Simulation summary

a threefold-coordinated In atom (two As neighbors, one O neighbor, one dangling bond) near the HfO2/In-terminated InAs(001) interface (0.3 Å into the InAs from interface 1, the upper cation-terminated (001) face of InAs against HfO2, total charge 0, reaction: among the atoms of In• + HF, a step that breaks As-In and F-H and forms As-H) was studied in RPBE (remark: one path at one site in one model; not checked against measurements), where its E_FS − E_IS equals -0.29 eV.
Within r2SCAN+rVV10, the Ru(10-10) surface carrying 13.1 adsorbed bromine atoms per nm², with no termination before adsorption (0.92 nm² slab cell) (remark: a rebuilt layer, which a real surface needn't reach; r2SCAN+rVV10's magnetism here may be an artefact) is found to have a number of broken back bonds per cell of 8.
Within r2SCAN+rVV10//rev-vdW-DF2, solid Cd(C17H29)2 (C17H29 has SMILES CC(C)(C)c1cc(C(C)(C)C)[c-](C(C)(C)C)c1) (molecular crystal, space group P21/c, 2 formula units per primitive cell) (remark: the same calculation in rev-vdW-DF2 missed its lab check on differences between like compounds) is found to have an electronic energy change on sublimation (no vibrational terms) of 164.3 kJ mol⁻¹ and a sublimation enthalpy at 298 K, estimated as the static lattice energy magnitude minus 2RT of 159.4 kJ mol⁻¹.
the amorphous phase of Ru36W24C40 (prepared by melt quenching, static atoms) was studied in PBEsol + Kubo-Greenwood (remark: the same calculation in r2SCAN missed its lab check on glasses; some light atoms bonded to each other; not fully relaxed; a learned potential made the glass), where its residual resistivity equals 181 μΩ-cm.
The band of the antisymmetric Hf-O stretch of O bonded to two Al and Hf (mixed with the skeletal bend at Al bonded to six O; the higher in wavenumber of 2 such; one mode per cell) at the reacting site after the step O-H* + (O)2HfCl2* → (O)3HfCl* + HCl (earlier: HfCl4 binds at O-H and loses Cl as HCl, then the grafted group loses Cl as HCl to another O-H) on hydroxylated α-Al2O3(0001) surface with 15.3 bridging OH groups per nm² (1.4 nm² per periodic cell) was studied in PBEsol (remark: not checked against measurements; the product may have lower forms; less sure, as it couples to atoms that were held; rough, from few k-points), where its integrated IR absorption intensity per cell, summed over both in-plane polarisations equals 970 km/mol.
Within RPBE, Ni segregant at the O-terminated Ir(111)/SiO2(0001) coincidence interface (SiO2 as α-quartz) (A = 0.83 nm² per solute, coincidence lattice of 13:4 surface meshes, azimuthal rotation 13.9°, SiO2 strained by -0.4% and -0.4%) (remark: not checked against measurements; an idealized interface, with no sites tried inside the SiO2; the partner has distorted; may depend strongly on the coverage) is found to have an E_seg at the most favorable segregation site, relative to a substitutional site in bulk Ir (negative if bound) of -0.78 eV.
An In atom (neighbours O at 2.10, 2.19, 2.21 and 2.28 Å; H at 1.81 Å; nearest metal In at 3.02 Å; 1.81 Å from the defect) at an O vacancy holding two H (charge 0; as two H on metals; the missing O was bonded to 4 In; nearest metals In at 2.1 Å, In at 2.3 Å, In at 2.4 Å, In at 2.8 Å and Zn at 3.7 Å) in amorphous In-Zn-O with In:Zn = 2:1 was studied in LAK on r2SCAN geometries (remark: such values missed their lab check, which had only other elements; a learned potential made the glass), where its indium-115 quadrupolar coupling C_Q equals -258 MHz and its quadrupolar asymmetry parameter η_Q equals 0.64.
An O atom (bonded to 3 In and 1 Zn; 3.08 Å from the defect) at an O vacancy with one H 2.1 Å away (charge -1; as H on metal; the missing O was bonded to 1 In and 3 Zn; the metals nearest to the vacant site are Zn at 1.6 Å, Zn at 1.9 Å, In at 2.0 Å, Zn at 2.7 Å and Zn at 3.3 Å) in amorphous mixed oxide of indium, gallium and zinc in the atomic proportions 3:1:1 was studied in r²SCAN (remark: not checked against measurements; a learned potential made the glass; it may ionize in a larger cell; metals trap two of the electrons, and in HSE06 such forms are almost never as stable as charge +1; without the cell's charged background, about 0.2 eV higher per unit of positive charge; with the core hole its sign may differ), where its initial-state O 1s core-level binding energy shift relative to the O average in the defect-free film equals 0.33 eV and its change in the atom's initial-state O 1s binding energy on introducing the defect equals -0.17 eV.